Calculated properties

r²SCAN+U+rVV10 gives brownmillerite Sr2Co2O5 (Pnma) a degree of spin polarisation of a current flowing in the best direction of 0.0 %, a maximum altermagnetic splitting ΔE_max of 0.00 eV, an average AM spin splitting of 0.000 eV and an E(lowest non-altermagnetic order) − E(lowest altermagnetic order) of -4.5 meV per magnetic atom.
r²SCAN+rVV10 predicts that La3U2Sb4 (P63/mcm) has a cell volume per atom of 30.1 A^3/atom.
HSE06 predicts that Cs2Cd7Te8 (C222) has a calculated Eg (direct) of 1.34 eV.
r2SCAN predicts that orthorhombic potassium dihydrogen arsenate has a net magnetization of 0.00 Bohr magnetons per atom.